Simulation summary

Task: estimate the transition-state theory on r2SCAN+rVV10 result for the reaction WF6 → WF5* + F* at a full inhibitor layer of acetylacetone (enol) (bound by Hacac → C5H7O2* + ½ H2; 3.4 per nm²), less one molecule per cell, on clean TiN (100) facet (1.78 nm² supercell, gas pressure 10 Pa) (remark: not checked against measurements; from a constrained structure, not a true saddle; the rate leaves out the wait in a deeper state, so may be far too fast; the top may be a constrained point on the way into the layer; with estimated vibrations).
Answer: log10 of the reverse rate constant in s⁻¹ at 400 °C -7.8 and log10 of the reaction probability per surface collision at 400 °C 0.0

Q: What does transition-state theory on r2SCAN+rVV10 give for the reaction [C4H4S]* + Mo(CO)6 → [C4H4S]Mo(CO)5* + CO at a full inhibitor layer of thiophene (bound by thiophene → C4H4S*; 2.7 per nm²) on W(110) (clean surface) (1.48 nm² supercell, gas pressure 10 Pa) (remark: not checked against measurements; from a constrained structure, not a true saddle; other bonds change too; the top may be a constrained point on the way into the layer; with estimated vibrations)?
A: The log10 of the reverse rate constant in s⁻¹ at 250 °C is -10.4.

Task: estimate the transition-state theory on optB88-vdW//r2SCAN+rVV10 result for the reaction C2H5S* → C2H5* + S* at a full inhibitor layer of ethanethiol (bound by EtSH → C2H5S* + ½ H2; 6.3 per nm²) on Ru(0001) (clean surface) (lateral cell area: 1.57 nm²) (remark: r2SCAN+rVV10 missed its lab check on layers' densities and losses; its electronic state is in doubt; the products may lie far above their lowest places).
Answer: log10 of the reverse rate constant in s⁻¹ at 250 °C 5.5